Simulation summary

[r2SCAN] amorphous mixed oxide of indium, gallium and zinc in the atomic proportions 2:3:1, Zn atom (bonded to 4 O; 3.10 Å from the defect) at an O vacancy holding two H (charge 0; as two H on metals; the missing O was bonded to 1 In and 2 Ga; nearest metals Ga at 1.8 Å, In at 2.1 Å, Ga at 2.5 Å, Zn at 3.3 Å and Ga at 3.4 Å) (remark: such values missed their lab check; a learned potential made the glass): ⁶⁷Zn quadrupole coupling C_Q (eQV_zz/h) = -23.5 MHz, η_Q = 0.47
[r2SCAN] InGaZnO4 (amorphous, low density, 5.53 g/cm³), Zn atom (bonded to 4 O; 3.21 Å from the defect) at an O vacancy (charge +2; the missing O was bonded to 1 In, 1 Ga and 2 Zn; nearest metals Ga at 2.4 Å, In at 2.5 Å, Zn at 2.5 Å, Zn at 2.8 Å and Ga at 3.2 Å) (remark: such values missed their lab check; a learned potential made the glass): ⁶⁷Zn quadrupole coupling C_Q (eQV_zz/h) = 37.7 MHz, η_Q = 0.13
[r2SCAN] amorphous indium-zinc oxide (1:3 In:Zn), Zn atom (bonded to 3 O; to 4 O without the defect; 1.54 Å from the defect) at an O vacancy (charge 0; the missing O was bonded to 4 Zn; nearest metals Zn at 1.5 Å, Zn at 1.9 Å, Zn at 2.2 Å, Zn at 2.3 Å and Zn at 3.3 Å) (remark: such values missed their lab check; a learned potential made the glass; includes a lasting rearrangement of the glass): ⁶⁷Zn quadrupole coupling C_Q (eQV_zz/h) = 17.5 MHz, η_Q = 0.15
[LAK on r2SCAN geometries] amorphous In-Ga-Zn oxide (In:Ga:Zn = 1:3:6), Zn atom (bonded to 5 O; 3.93 Å from the defect) at an O vacancy (charge 0; the missing O was bonded to 2 Ga and 2 Zn; nearest metals Ga at 1.4 Å, Ga at 1.6 Å, Zn at 2.1 Å, Zn at 2.5 Å and Zn at 3.3 Å) (remark: such values missed their lab check; a learned potential made the glass): ⁶⁷Zn quadrupole coupling C_Q (eQV_zz/h) = -20.4 MHz
[r2SCAN] amorphous gallium-zinc oxide (1:5 Ga:Zn), Zn atom (bonded to 3 O and 1 H; to 3 O without the defect; 1.78 Å from the defect) at interstitial H (charge -1; as H on metal; nearest metals Zn at 1.6 Å, Zn at 1.8 Å, Zn at 1.9 Å, Zn at 3.3 Å and Zn at 3.4 Å) (remark: such values missed their lab check; a learned potential made the glass; usually not the lowest form at this charge): ⁶⁷Zn quadrupole coupling C_Q (eQV_zz/h) = -25.9 MHz, η_Q = 0.65
[HSE06 on r2SCAN geometries] amorphous In-Ga-Zn oxide (In:Ga:Zn = 3:1:2), Zn atom (bonded to 4 O; 3.64 Å from the defect) at an O vacancy (charge +2; the missing O was bonded to 1 In, 1 Ga and 2 Zn; nearest metals Zn at 2.3 Å, In at 2.7 Å, Zn at 2.7 Å, Ga at 2.9 Å and Ga at 3.3 Å) (remark: such values missed their lab check; a learned potential made the glass): ⁶⁷Zn quadrupole coupling C_Q (eQV_zz/h) = -19.5 MHz
[HSE06 on r2SCAN geometries] amorphous In-Ga-Zn oxide (In:Ga:Zn = 1:2:1), Zn atom (bonded to 4 O; 2.58 Å from the defect) at an O vacancy holding two H (charge +2; as one H on metal and a hydroxyl; the missing O was bonded to 2 In, 1 Ga and 1 Zn; nearest metals Zn at 2.0 Å, Ga at 2.1 Å, In at 2.5 Å, In at 2.9 Å and Ga at 3.2 Å) (remark: such values missed their lab check; a learned potential made the glass): ⁶⁷Zn quadrupole coupling C_Q (eQV_zz/h) = -22.9 MHz
[LAK on r2SCAN geometries] amorphous mixed oxide of indium, gallium and zinc in the atomic proportions 2:1:2, Zn atom (bonded to 4 O; 2.43 Å from the defect) at interstitial H (charge -1; as a hydroxyl; nearest metals Zn at 2.4 Å, Zn at 2.4 Å, Zn at 2.6 Å, In at 2.9 Å and In at 3.0 Å) (remark: such values missed their lab check; a learned potential made the glass; it may ionize in a larger cell; metals trap two of the electrons, and in HSE06 such forms are almost never as stable as charge +1; includes a lasting rearrangement of the glass): ⁶⁷Zn quadrupole coupling C_Q (eQV_zz/h) = -24.3 MHz
[HSE06 on r2SCAN geometries] amorphous mixed oxide of indium, gallium and zinc in the atomic proportions 1:1:4, Zn atom (bonded to 4 O; 2.71 Å from the defect) at an O vacancy holding one H (charge -1; as H on metal; the missing O was bonded to 4 Zn; nearest metals Zn at 1.5 Å, Zn at 1.7 Å, In at 2.1 Å, Zn at 2.7 Å and Zn at 3.3 Å) (remark: such values missed their lab check; a learned potential made the glass; it may ionize in a larger cell; metals trap two of the electrons, and in HSE06 such forms are almost never as stable as charge +1): ⁶⁷Zn quadrupole coupling C_Q (eQV_zz/h) = 28.3 MHz
[HSE06 on r2SCAN geometries] amorphous mixed oxide of indium, gallium and zinc in the atomic proportions 5:1:6, Zn atom (bonded to 5 O; 3.89 Å from the defect) at an O vacancy holding one H (charge +1; as H on metal; the missing O was bonded to 1 In, 1 Ga and 1 Zn; nearest metals Ga at 1.8 Å, In at 2.0 Å, Zn at 2.8 Å, In at 3.4 Å and Zn at 3.7 Å) (remark: such values missed their lab check; a learned potential made the glass): ⁶⁷Zn quadrupole coupling C_Q (eQV_zz/h) = -13.3 MHz